r²SCAN predicts that orthorhombic Sr-Pt-Al compound Sr₃Pt₃Al (Cmcm) has an enthalpy of formation of -0.92 eV atom⁻¹.
r²SCAN+U predicts that CoTeO4 (P21/c) has an enthalpy of formation of -1.26 eV atom⁻¹.
r²SCAN gives monoclinic Mg-Ir-Bi compound Mg₈IrBi₂ (C2/m) an enthalpy of formation of -0.20 eV atom⁻¹.
r²SCAN predicts that trigonal SrCaCdF₆ (strontium calcium cadmium fluoride) (P3̄1c) has an enthalpy of formation of -3.56 eV atom⁻¹.
r²SCAN gives tetragonal MnRh₄Zn₂Ge (manganese rhodium zinc germanide) (P4/mmm) an enthalpy of formation of -0.55 eV atom⁻¹.
r²SCAN+rVV10 predicts that monoclinic Cs₂CeTm₂S₆ (cesium cerium thulium sulfide) (C2/m) has an enthalpy of formation of -2.14 eV atom⁻¹.
r²SCAN gives CuZnS2 (P-4m2) an enthalpy of formation of -0.57 eV atom⁻¹.
r²SCAN gives tetragonal Mg₂Pd₉Sb (magnesium palladium antimonide) (P4/mmm) an enthalpy of formation of -0.44 eV atom⁻¹.
r²SCAN gives tetragonal Ni-Al compound NiAl₂ (I4/mmm) an enthalpy of formation of -0.48 eV atom⁻¹.
r²SCAN+rVV10 gives monoclinic C₁₆H₁₁BrO (Pc) an enthalpy of formation of -0.03 eV atom⁻¹.
r²SCAN gives FeCoCuGe2 (Pmma) an enthalpy of formation of -0.01 eV atom⁻¹.
r²SCAN gives AgCu2TaS4 (I-42m) an enthalpy of formation of -0.62 eV atom⁻¹.
r²SCAN+rVV10 gives monoclinic RbSc₅Se₈ (rubidium scandium selenide) (C2/m) an enthalpy of formation of -1.96 eV atom⁻¹.
r²SCAN gives orthorhombic CsNbWO₆ (cesium niobium tungsten oxide) (Imma) an enthalpy of formation of -2.64 eV atom⁻¹.
r²SCAN predicts that monoclinic V-Cr-Mn compound V₂Cr₆Mn (C2/m) has an enthalpy of formation of -0.03 eV atom⁻¹.
r²SCAN+U+rVV10 gives rhombohedral Cd₃MnBr₈ (cadmium manganese bromide) (R3̄m) an enthalpy of formation of -1.10 eV atom⁻¹.